Computed values

optB88-vdW//r2SCAN+rVV10 predicts that the reaction toluidine → C7H8N* + H* (by N-H scission, opening one of the surface's Si-N bonds; toluidine = p-toluidine) on non-crystalline Si3N4 with 4.3 surface NH2 and 4.3 surface NH per square nanometer (1.16 nm² cell) (remark: not checked against measurements; its edge-sharing tetrahedra may be unusually reactive; one patch of a glass that a learned potential made; the slab has a lower form) has a final-state energy with products adsorbed, relative to reactants at infinite separation of -1.29 eV.
harmonic transition-state theory on r2SCAN+rVV10//rev-vdW-DF2 gives the reaction Ru(CH2CHCHCH2)(PhEt)* → Ru(CH2CHCHCH)(PhEt)* + H* on Ru(0001) precovered with 1.3 PhEt per nm² (1.59 nm² cell, PhEt: ethylbenzene) (remark: the same calculation in rev-vdW-DF2 missed its lab check on clean surfaces' barriers; may be too fast, as any rise to the separated fragments isn't counted) a base-10 logarithm of the forward reaction rate constant in s⁻¹ at 200 °C of 12.3, a base-10 logarithm of the forward reaction rate constant in s⁻¹ at 300 °C of 12.3, a base-10 logarithm of the forward reaction rate constant in s⁻¹ at 400 °C of 12.3 and a log10 of the probability of reaction per impinging gas molecule at 300 °C, provided the layer does not block it of 0.0.
scalar-relativistic LDA predicts that an isolated pair of neutral Sb atoms (lowest electronic state found, classical scattering by the repulsive part of the potential, by centre-of-mass energy) (remark: not checked against measurements) has a σ_MT(E = 100 eV) of 5.58 Å², a σ_MT(E = 300 eV) of 3.65 Å², a σ_MT(E = 1000 eV) of 2.09 Å² and a σ_MT(E = 3000 eV) of 1.12 Å².
HISS predicts that the W interstitial (W_i) in hexagonal gallium mononitride (net spin 0 μB at charge +4 and 1 μB at charge +3, in a metastable form at charge +3) (remark: the carrier changes its orbital on the way; such barriers missed their lab check, and real ones can be far lower) has a Marcus electron-capture barrier, q = +4 of 0.42 eV, a hole capture barrier E_b (classical, CCD, initial charge state q = +3) of 0.18 eV and a Marcus barrier for hole capture in charge state +3 of 0.12 eV.
HISS gives Mn on Hf's site in monoclinic HfO2 in P21/c (net spin 5 μB at charge +2 and 4 μB at charge +1) (remark: the spin is unsure; such values missed their lab check) a 0 K emission peak width (FWHM) for capture of a CBM electron by the +2 charge state of 0.50 eV.
harmonic transition-state theory on r2SCAN+rVV10//rev-vdW-DF2 predicts that the reaction N2H4* → 2 NH2* on Ir(111) (remark: the same calculation in rev-vdW-DF2 missed its lab check on barriers) has a base-10 logarithm of the forward reaction rate constant in s⁻¹ at 200 °C of 10.1, a base-10 logarithm of the forward reaction rate constant in s⁻¹ at 300 °C of 10.6, a base-10 logarithm of the forward reaction rate constant in s⁻¹ at 400 °C of 10.9, a log10(k_rev/s⁻¹) at 300 °C, per site at unit coverages of -0.5 and a log₁₀ of the surface reaction probability per collision from the gas phase at 300 °C of 0.0.
ωB97M-V//PBE0-D3(BJ) predicts that the gas-phase reaction SnPhCl3 → SnCl3 + Ph (remark: not checked against measurements) has a bond dissociation enthalpy, ΔH_298 of 320.2 kJ/mol, a Gibbs energy change on reaction at 298 K and 1 bar of 267 kJ/mol, a Gibbs energy change on reaction at 500 K and 1 bar of 229 kJ/mol and a Gibbs energy change on reaction at 700 K and 1 bar of 192 kJ/mol.
LAK on r2SCAN geometries predicts that a Ga atom (bonded to 4 O; 3.77 Å from the defect) at interstitial H (charge -1; as a hydroxyl; nearest metals Ga at 2.3 Å, In at 2.5 Å, In at 2.8 Å, In at 3.1 Å and In at 3.4 Å) in amorphous indium-gallium oxide (1:1 In:Ga) (remark: such values missed their lab check; a learned potential made the glass; metals trap two of the electrons, and in HSE06 such forms are almost never as stable as charge +1; includes a lasting rearrangement of the glass) has a ⁷¹Ga quadrupolar coupling constant C_Q of 19.7 MHz.
r2SCAN+rVV10 + SOC predicts that a vacancy of S in free-standing monolayer SnS (puckered) (remark: such values missed their lab check) has an ε(0/+) − E_v of 0.50 eV, an E_c − ε(0/+) of 1.28 eV, a Fermi-level position of the +1/0 charge-state transition, with the vacuum level as zero of -4.46 eV, an ε(-/0) − E_v of 1.57 eV, an E_c − ε(-/0) of 0.22 eV and a Fermi-level position of the 0/-1 charge-state transition, with the vacuum level as zero of -3.39 eV.
HSE06 on r2SCAN geometries gives an O atom (neighbours Zn at 1.88 Å (which has 4 O), Zn at 1.92 Å (4 O), In at 2.11 Å (6 O); 3.79 Å from the defect) at an O vacancy holding one H (charge -1; as H on metal; the missing O was bonded to 2 In and 2 Zn; nearest metals Zn at 1.9 Å, In at 2.1 Å, In at 2.1 Å, Zn at 2.5 Å and In at 3.2 Å) in amorphous 5:1:6 indium-gallium-zinc oxide (remark: such values missed their lab check; a learned potential made the glass; it may ionize in a larger cell; metals trap two of the electrons, and in HSE06 such forms are almost never as stable as charge +1) a ¹⁷O quadrupole coupling C_Q (eQV_zz/h) of 4.12 MHz and a η_Q of 0.12.
r2SCAN+rVV10 on rev-vdW-DF2 geometries predicts that an ordered monolayer of the thiol C11H24OS (R-SH → RS* + H*, R = 11-hydroxyundecyl, H* on a surface anion) on bare α-Al2O3(0001) (remark: not checked against measurements; a small difference, which magnifies errors) has a differential reaction energy per molecule from 2.56 to 3.41 molecules/nm² (negative = favorable) of -2.5 eV and a differential reaction energy per molecule from 3.41 to 5.11 molecules/nm² (negative = favorable) of -2.3 eV.
transition-state theory on optB88-vdW//r2SCAN+rVV10 predicts that the reaction Hf(NEtMe)4 → Hf(NEtMe)3* + NEtMe* (Hf(NEtMe)4 = tetrakis(ethylmethylamido)hafnium) at a full inhibitor layer of ethanol (bound by EtOH → C2H5O* + ½ H2; 4.7 per nm²), less one molecule per cell, on bare Cu(111) (1.48 nm² cell, gas at 10 Pa) (remark: not checked against measurements; a product has no bond to the surface, and might desorb; from a constrained structure, not a true saddle; includes a rearrangement of the surface; the inhibitors move aside, over an unknown barrier; the product can fall back, so it assumes a further step that takes 1 s; with estimated vibrations) has a log10 of the net turnover frequency in s⁻¹ at 150 °C, neglecting competing reactions of 0.5, a log10 of the net turnover frequency in s⁻¹ at 250 °C, neglecting competing reactions of -2.8 and a log10 of the net turnover frequency in s⁻¹ at 350 °C, neglecting competing reactions of -4.9.
RPBE ΔSCF on r2SCAN+rVV10 geometries gives a surface Co atom (bonded to 9 Co, and to 2 C of the adsorbate; 0.1 Å above the adsorbate-free surface's top heavy atom; one of 2 alike) beside reacted thiophene (rearranged) on clean Co(0001) surface (coverage 1.19 per nm²) (remark: its lab check passed, but had no case like this; other products may be lower; about the mean of a spin-split line) a XPS chemical shift of Co 2p3/2 from the substrate component of -0.02 eV.
ωB97M-V with measured sublimation enthalpies predicts that the reaction Mo((CH3)3CN)2(N(CH3)2)2(g) → Mo(s) + (CH3)3CNH2(g) + CH3C(CH2)CH3(g) + 2 CH3NCH2(g) + 1/2 H2(g) + 1/2 N2(g) (remark: this method missed its lab check) has an enthalpy change of the reaction at 298 K of 0.44 eV.
ωB97X-D3(BJ) gives gaseous AsCl2Br⁻ (doublet, anion of: bromodichloroarsine) a ZPE correction of 0.065 eV.
ωB97M-V//ωB97X-D3(BJ) gives gaseous ZnMe(SH) (name: methyl(sulfanyl)zinc) (remark: not checked against measurements) a vertical ionization energy of 9.49 eV, an adiabatic IP of 9.33 eV, an adiabatic electron affinity (AEA) of 0.01 eV and an anion vertical detachment energy of 0.90 eV.
r2SCAN+rVV10//rev-vdW-DF2 predicts that the surface reaction CH2NH2(a) → CHNH2(a) + H(a) on the Si termination of hexagonal MoSi2(10-11) (remark: the same calculation in rev-vdW-DF2 missed its lab check; the surface itself rearranges) has an activation barrier relative to the adsorbed reactant of 0.86 eV.
PBE0-D3(BJ) predicts that gaseous SiCl2(C2H4) has a permanent dipole moment of 1.41 D, an orbital energy of the HOMO of -7.31 eV, a calculated HOMO–LUMO gap of 6.76 eV, a vibrational zero-point energy of 150.1 kJ/mol, a standard molar entropy S°_m(298 K) of 332 J/(mol K) and a harmonic ν̃ of the most intense IR band of 582 1/cm.
LAK with a full core hole on r2SCAN geometries predicts that an O atom (neighbours Ga at 1.90 Å (which has 5 O), In at 2.09 Å (6 O), In at 2.10 Å (5 O); 2.55 Å from the defect) at an O vacancy (charge +2; the missing O was bonded to 2 In and 1 Zn; nearest metals Zn at 2.1 Å, In at 2.2 Å, In at 2.4 Å, Ga at 3.1 Å and Ga at 3.4 Å) in non-crystalline InGaZnO4 (1 eV broadening, energy scale calibrated to ZnO's measured peak) (remark: not checked against measurements; a learned potential made the glass) has an O K-edge XAS peak cross-section (1st of 3 peaks) of 0.76 Mb, an absolute height of the 2nd of 3 peaks in the oxygen K-edge absorption spectrum of 0.99 Mb and an O K-edge XANES peak cross-section (peak 3 of 3) of 0.64 Mb.
ωB97X-D3(BJ) predicts that the gas-phase formation of SiBr3Cl and AlBrCl2 from SiBr4 and AlCl3 via ligand exchange has a length of the first reactant's silicon–bromine bond undergoing reaction of 2.18 Å, a Mayer bond order in reactant 1 of the Si–Br bond involved in the reaction of 1.26, a q(Si) (Hirshfeld, reactant 1) of 0.25 e, a separation between the Al and Cl atoms of the second reactant's reacting bond of 2.07 Å, a Mayer bond order in reactant 2 of the Al–Cl bond involved in the reaction of 1.27 and a Hirshfeld (stockholder) charge of aluminum in the second reactant of 0.54 e.
LAK gives H_O in the W(110)/a-Al2O3/W(110) stack with 6.2 excess O per nm² (1.5 Å from the electrode's outer plane at interface 1, at a site bonded to 1 Al + 3 W, 8.8×10¹³ per cm²) (remark: one site in one model; the defect moves or rebonds away from this site; another form of the defect shifts it differently; only its sign was checked against measurements) a change in the barrier to electrons at the gate electrode (positive when the effective work function goes up) of 0.21 eV.
r2SCAN+rVV10 gives a full inhibitor layer of acetic acid (bound by AcOH + OH* → C2H3O2* + H2O) on a-SiO2 slab with 4.1 surface OH per nm² (1.45 nm² cell, 3.4 molecules per nm²) (remark: one patch of a glass that a learned potential made; the slab has a lower form) a largest gap diameter with the least tightly bound molecule missing of 7.0 Å, a θ_vdW of 0.60, a maximum gap diameter, d_max of 4.5 Å and a mean z_top of the molecules above the surface of 2.2 Å.
RPBE predicts that the Al vacancy on Al-terminated L10 TiAl(001) (ideal cut, lowest-energy termination) (remark: not checked against measurements) has an effective formation energy (stoichiometric bulk reference, 300 °C) of 0.72 eV.
HSE06 on r2SCAN geometries predicts that diamond-structure Ge (Fd-3m) in which Ga replaces 1.56% of the atoms (N_Ga = 6.8×10²⁰ cm⁻³) (periodic array of neutral dopants, at the undoped r2SCAN lattice, no spin-orbit coupling, conduction band edge taken at L) (remark: not checked against measurements) has a p/N_A of 1.
RPBE//r2SCAN+rVV10 gives the reaction In* + 3 F* + 3 Hacac(g) → In vacancy + In(acac)3(g) + 3 HF(g) at a top In atom (originally bonded to 6 F) on InF3 (01-12) surface (1.17 nm² cell) (remark: r2SCAN+rVV10 missed its lab check on which materials etch) a net reaction energy per atom removed of 2.69 eV.
ωB97M-V//ωB97X-D3(BJ) predicts that gaseous InH2(OSiMe3) (name: dihydrido(trimethylsiloxo)indium) (remark: not checked against measurements) has a vertical ionization energy of 9.64 eV, an adiabatic IP of 8.64 eV, a vertical electron affinity EA_v of 0.17 eV, an adiabatic electron affinity (AEA) of 0.88 eV and an anion vertical detachment energy of 1.84 eV.
ωB97M-V//ωB97X-D3(BJ) gives the reaction CF3I(g) + e⁻ → CF2I⁺(g) + F(g) + 2e⁻ a thermochemical threshold E_th(0 K) of 13.19 eV.
ωB97X-D3(BJ) predicts that the gas-phase formation of YHCl2 and BH2Cl from YCl3 and BH3 via ligand exchange has a length of the first reactant's yttrium–chlorine bond undergoing reaction of 2.43 Å, a Mayer bond order in reactant 1 of the Y–Cl bond involved in the reaction of 1.02, a q(Y) (Hirshfeld, reactant 1) of 0.87 e, a separation between the B and H atoms of the second reactant's reacting bond of 1.20 Å, a Mayer bond order in reactant 2 of the B–H bond involved in the reaction of 0.98 and a Hirshfeld (stockholder) charge of boron in the second reactant of 0.18 e.
HSE06 on r2SCAN geometries gives an O atom (bonded to 2 In and 1 Ga; 3.79 Å from the defect) at an O vacancy holding one H (charge +1; as H on metal; the missing O was bonded to 3 In and 1 Zn; nearest metals Zn at 1.6 Å, In at 2.1 Å, In at 2.6 Å, Zn at 3.0 Å and In at 3.0 Å) in amorphous 5:1:3 indium-gallium-zinc oxide (remark: such values missed their lab check; a learned potential made the glass) a ¹⁷O quadrupole coupling C_Q (eQV_zz/h) of 3.85 MHz.
transition-state theory on r2SCAN+rVV10 gives the reaction Hf(NMe2)4 → C8H23HfN4* + H* (by C-H scission; Hf(NMe2)4 = tetrakis(dimethylamido)hafnium) at a full inhibitor layer of 3-hexyne (bound by hexyne → C6H9* + H*; 2.6 per nm²), less one molecule per cell, on bare C54-TiSi2(001) (1.57 nm² cell, gas at 10 Pa) (remark: not checked against measurements; assumes that the H is carried off; from a constrained structure, not a true saddle; the slab has a lower form; with estimated vibrations) a log10 of the net turnover frequency in s⁻¹ at 150 °C, neglecting competing reactions of -2.8, a log10 of the net turnover frequency in s⁻¹ at 250 °C, neglecting competing reactions of -1.9 and a log10 of the net turnover frequency in s⁻¹ at 350 °C, neglecting competing reactions of -2.7.
PBE0-D3(BJ)//ωB97X-D3(BJ) predicts that the reaction TeOF2(g) → TeOF(g) + F(g) (remark: not checked against measurements) has a bond dissociation energy (BDE) at 0 K of 3.96 eV.
RPBE//rev-vdW-DF2 gives the reaction CH* → C* + H* on Rh(111) precovered with 6.0 I per nm² (1.01 nm² cell) an activation barrier relative to the adsorbed reactant of 1.44 eV, a transition-state energy relative to the separately adsorbed products of 0.67 eV and a coverage-induced shift of the transition-state energy from its clean-surface value, both relative to the gas phase of 0.93 eV.